With HSEsol, we obtain for Ag₂InBSe₄ (space group I4̄) a computed E_gap of 1.41 eV.
Calculations on PbV₂O₆ (space group P3̄1m) with r²SCAN (remark: doubtful) yield an average electron effective mass of 1.97 m_0.
Calculations on Be₂SnZn₂S₅ (space group Imm2) with HSE06 yield a computed minimum direct energy gap of 1.089 eV.
Calculations on Mg₂CdZnO₄ (space group P4̄m2) with BLYP (remark: doubtful) yield a direction-averaged hole mass mh (harmonic mean) of 0.752 m_0.
With PBEsol, we obtain for LaFeGe₃ (space group I4mm) an electronic density of states near the Fermi level (within about 0.2 eV) of 0.494 states/eV per atom.
With HSE06, we obtain for MgZr₂Rh (space group P4mm) a V/N of 19.5 Å3/atom.
With r²SCAN, we obtain for Th₂NAsO (space group P3m1) a heat of formation of -2.55 eV atom⁻¹.
With PBEsol, we obtain for ZrRuAl2 (space group F-43m) (remark: doubtful) an average electron effective mass of 0.28 m_0.
With HSE06, we obtain for Al₄PAsSb₂ (space group R3m) (+1.2% shear strain between [1-100] and [11-20]) a lowest optical phonon frequency at Γ (imaginary shown as negative) of 47.32 cm-1.
With PBEsol, we obtain for InGa₅NPSb₄ (space group Pmm2) a bulk modulus of 63 GPa.
Calculations on ordered In₀.₅Al₀.₅O (space group P6₃/mmc) with LDA yield a V/N of 11.4 Å3/atom.
Calculations on AgRhS₂ (space group R3̄m) with HSE06 yield a computed minimum direct energy gap of 2.232 eV.